DFT results

paramontroseite vanadium dioxide [Pnma] (-2.4% (010) biaxial strain) was studied in r²SCAN+rVV10, where its net magnetic moment μ equals 0.3 μB/atom.
Within M06-SX, triclinic Hg2MnZnS2Se2 [P1] (+3% (001) biaxial strain) is found to have a net magnetic moment μ of 0.0 μB/atom.
Within PBEsol, cubic Ni-Rh compound Ni3Rh [Pm-3m] is found to have a net magnetic moment μ of 0.6 μB/atom.
MnFe2Al3 [P4/mmm] (at 8 GPa) was studied in HLE17, where its net magnetic moment μ equals 1.1 μB/atom.
cubic Ni-Au-Ag compound Ni2AuAg [Fm-3m] was studied in LAK, where its net magnetic moment μ equals 0.3 μB/atom.
PtNi5 [P-6m2] was studied in PBEsol, where its net magnetic moment μ equals 0.6 μB/atom.
Within HISS, orthorhombic silver iron bromide (Ag2FeBr4) [Cmmm] is found to have a net magnetic moment μ of 0.6 μB/atom.
tetragonal Co-Pt-Ni compound CoPt4Ni [P4/mmm] (+2.25% strain applied along the [100] axis) was studied in HISS, where its net magnetic moment μ equals 0.8 μB/atom.